{"compound": "NbLiO2F2(100) surface", "space_group": "P21/c", "method": "HSE06, with the vacuum from r2SCAN+rVV10", "hybrid-functional (HSE06) electron affinity at the most stable facet [eV]": 4.11}
{"compound": "ZnNiF6", "space_group": "R-3", "system": "(01-12) surface", "method": "HSE06, with the vacuum from r2SCAN+rVV10", "hybrid-functional (HSE06) electron affinity at the most stable facet [eV]": 7.91}